DFT results

Q: What does r2SCAN+rVV10 give for Rh(111) on a Zr-ended SrZrO₃(101) substrate (remark: this method failed a lab check: a work of adhesion's change between two substrates)?
A: The work of separation W_sep is 1.61 J/m^2, the work of adhesion (limited to the metal's work of cohesion) is 1.61 J/m^2 and the θc is 113 degrees.

Q: What does r2SCAN+rVV10 give for the c-BN(110)/Y₂O₃(110) interface?
A: The work of separation W_sep is 1.88 J/m^2, the shortest nearest-neighbor distance across the interface is 1.47 Å and the interface dipole is 3.14 eV.

Q: What does r2SCAN+rVV10 give for the PtCoO₂(112̄0)/Ba₂PbO₄(001) interface (remark: this method failed a lab check: work of separation)?
A: The work of separation W_sep is 1.79 J/m^2.

Q: What does r2SCAN+rVV10 give for the SrNb₄O₆(001)/cubic CdS(100) interface (remark: this method failed a lab check: work of separation)?
A: The work of separation W_sep is 1.04 J/m^2.

Task: estimate the r2SCAN+rVV10 result for Sn(100) on TiO2(101) (anatase structure) (remark: this method failed a lab check: a work of adhesion's change between two substrates).
Answer: work of separation W_sep 0.44 J/m^2, work of adhesion (limited to the metal's work of cohesion) 0.44 J/m^2 and θc 105 degrees

Task: estimate the r2SCAN+rVV10 result for the Ba₂CaWO₆(110)/AgAlSe₂(101) interface.
Answer: work of separation W_sep 1.29 J/m^2, shortest nearest-neighbor distance across the interface 1.73 Å and interface dipole -3.49 eV

Q: What does r2SCAN+rVV10 give for the AgInO₂(011̄2)/CdSiAs₂(110) interface?
A: The work of separation W_sep is 1.27 J/m^2, the shortest nearest-neighbor distance across the interface is 1.61 Å and the interface dipole is -0.50 eV.

Q: What does r2SCAN+rVV10 give for NiAl(110) on an Al-ended Ta₂AlC(0001) substrate?
A: The work of separation W_sep is 3.25 J/m^2, the work of adhesion (limited to the metal's work of cohesion) is 3.25 J/m^2 and the interfacial distance is 2.20 Å.